Q: What does r2SCAN+rVV10 give for an O vacancy near the interface of SiO2 on the polar faces of GaN (1.2 Å into the amorphous SiO2 from interface 1, the Ga face, (0001), of GaN against SiO2, total charge 0, reaction: the O vacancy + H2 → 2 H on its cations) (remark: one path at one site in one model; more than one step, with one saddle converged; not checked against measurements)?
A: The TS energy referenced to the separated reactants, neutral site and gas-phase H2 is 1.39 eV.

Task: estimate the r²SCAN result for V_O defect in the interface region of SiO2 on Ge(001) (0.5 Å into the amorphous SiO2 from interface 1, total charge 0, reaction: Si-Ge + H2 → Si-H + H-Ge) (remark: one path at one site in one model; an end point may not be fully relaxed; may include a change elsewhere in the stack; more than one step, with one saddle converged; not checked against measurements).
Answer: TS energy referenced to the separated reactants, neutral site and gas-phase H2 1.88 eV